DFT results

Within r2SCAN+D3(BJ), a sheet of NbS2 in R3m (1 layer) is found to have a density of states within about 0.2 eV of the Fermi energy of 0.622 states/eV per atom.